DFT results

| Formula | Case | Method | Remark | Result |
|---|---|---|---|---|
| Si0.5Ge0.5(100), with OH on each dimer's Si and H on its Ge, on alternate sides of the row | reaction O-H* + SiMe3(NMe2) → O-SiMe3* + HNMe2 (first ligand exchange), 1.22 nm² supercell | RPBE//r²SCAN+rVV10 | not checked against measurements; one random arrangement of the alloy | E_ads before reaction (negative = bound) -0.02 eV; reaction energy ΔE, separated reactants → separated products -0.61 eV; reaction energy at the most stable site found, from separated reactants to separated products -0.44 eV; energy of the adsorbed products relative to the separated reactants, before desorption -0.54 eV; desorption energy of the gas-phase product -0.07 eV |
| α-cristobalite SiO2(101) with 4.9 single silanols per nm² | etch step (*O)3SiF + PF5(g) → (*O)2SiF2 + *OPF4 (PF5 breaking the Si-O back bond), 1.63 nm² cell | HSE06-D3(BJ)//r²SCAN+rVV10 | not checked against measurements | adsorption energy E_ads before reaction (negative = exothermic) -0.28 eV; product energy minus the sum of the isolated reactant energies 0.57 eV; reaction energy E_rxn of product formation at the best site located, referenced to infinitely separated reactants 0.52 eV |
| conversion of the ring species cyclo[CCHCH(O)CHCHCH]* to cyclo[CCCH(O)CHCHCH]* with release of H* onto Mo(110) | - | RPBE//rev-vdW-DF2 | - | barrier height from the adsorbed reactant to the transition state 1.16 eV |
| H interstitial defect in a low-density amorphous InGaZnO4 network (4.75 g cm⁻³) | E_F at the CBM, referenced to ½H2 | HISS | a learned potential made the glass; the activation energy is too high, to judge by measurements | inter-sample standard deviation of the lowest formation energy plus the long-range migration barrier, charge state +1 0.10 eV |